Computed values

| Crystal | Symmetry | Case | Method | Remark | Result |
|---|---|---|---|---|---|
| BaLa4FeCu4O13 | P4/m | V_O^{0} center (next to 1 Cu and 1 Fe), 46-atom simulation cell | r2SCAN meta-GGA | doubtful | M_tot per cell 10.13 Bohr magnetons |
| (110)-oriented Ba8Pt3Pd2 surface | C2/m | 7.6 Å thick film | HISS | doubtful: it includes the strain energy of another functional's geometry | surface energy σ 0.41 J m-2 |
| Sn3S4Se2 | R3 | free-standing 2D crystal, layer count 1 | HSE06+D3 | - | computed electronic band gap 2.07 eV |
| (110)-oriented Sc3AgIn2 surface | P4/mmm | 4.7 Å thick film | r2SCAN meta-GGA | - | computed electronic band gap 0.00 eV |
| (110)-oriented Zr4AuAg surface | P4/mmm | 9.2 Å thick film | r2SCAN+D3(BJ) | - | near-Fermi-level density of states (DOS, window half-width ≈ 0.2 eV) 1.329 states/eV per atom |
| Pt2Si | P-62m | Cr substituting for Si (site 1 of 2), 16.7% Cr | HSE06 hybrid DFT | - | near-Fermi-level density of states (DOS, window half-width ≈ 0.4 eV) 0.263 states/eV per atom; spin polarization around the Fermi energy 14.87 % |
| Gd2Ge2O7 | P1 | Ga_Ge center (site 4 of 4), substitution level 1/8 | MACE-MPA-0 (machine-learned potential) | - | energy of substitution 0.82 eV |
| (100)-oriented KAg2PSe4 surface | I-42m | 3.4 Å thick film | r2SCAN meta-GGA | - | ionization potential 5.50 eV |
| ScZrZn2 | Fm-3m | Zr_Sc^{0} center, 32-atom simulation cell | DFT-LDA | - | near-Fermi-level density of states (DOS, window half-width ≈ 0.4 eV) 0.844 states/eV per atom |
| MoBr4 | C2/m | neutral Br vacancy (site 2 of 3), 30-atom cell, Mo-rich | rVV10 | doubtful | energy of formation 1.19 eV |
| (001)-oriented K2Ag2GeS4 surface | Fddd | 10.4 Å thick film | HSE06 hybrid DFT | - | surface energy σ 0.18 J m-2 |
| Au2Ag | I4_1/amd | - | r2SCAN meta-GGA | - | near-Fermi-level density of states (DOS, window half-width ≈ 0.4 eV) 0.290 states/eV per atom |
| LaY2ScO6 | Cm | (010) surface, 3.7 Å film | HSE06 hybrid DFT | - | computed Eg^dir 4.455 eV |
| NaLuO2 | R-3m | - | r2SCAN meta-GGA | - | volume per atom 13.1 Å³/atom |
| Ba2Ag3Se2S2 | I4/mmm | (100) surface, 7.1 Å film | DFT (PBEsol) | - | mean nearest-neighbor separation 2.635 angstrom; film thickness measured between the outermost atomic centers 5.459 angstrom; shortest nearest-neighbor distance 2.390 angstrom |
| PtNi3 | I4/mmm | (100) surface, 9.0 Å film | SOGGA | doubtful: it includes the strain energy of another functional's geometry | surface energy σ 2.67 J m-2 |
| In4Al3Sb7 | Cm | Se_Sb center (site 7 of 7), substitution level 1/21 | HLE16 | - | computed highest occupied to lowest unoccupied eigenvalue gap 0.000 eV |
| (100)-oriented RhIr2Te6 surface | C2/m | 10.0 Å thick film | HSE06 hybrid DFT | doubtful: it includes the strain energy of another functional's geometry | surface energy σ 0.64 J m-2 |
| Sc2CrH6 | Fm-3m | - | HSE06 hybrid DFT | - | volume per atom 7.7 Å³/atom |
| WTiC2 | Pmm2 | - | r2SCAN meta-GGA | - | unit-cell edge length a 2.783 angstrom; b-axis lattice constant 2.952 angstrom; c-axis length 5.167 angstrom |
| HBiSe2O6 | Cc | free-standing 2D crystal, thickness of 3 layers | HSEsol+SOC | - | CBM effective mass 1.57 m₀ |
| Mg2CoAl3 | P6_3/mmc | V_Al^{0} center, 36-atom simulation cell, with respect to the elemental phases | HSE06 hybrid DFT | doubtful: it includes the strain energy of another functional's geometry | energy of formation 1.18 eV |
| (110)-oriented Nb2VMo surface | Fm-3m | 8.9 Å thick film | BLYP | - | near-Fermi-level density of states (DOS, window half-width ≈ 0.2 eV) 1.195 states/eV per atom |
| Zr2Ni4GaSb | P-3m1 | - | MACE-MPA-0 (machine-learned potential) | - | elastic stiffness coefficient c44 73.26 GPa; Poisson's ratio (Voigt–Reuss–Hill average) 0.300; longitudinal sound speed in the polycrystalline material 5.537 km/s; shear sound speed (polycrystalline) 2.962 km/s; Debye temperature ΘD from the average sound velocity 396.1 K |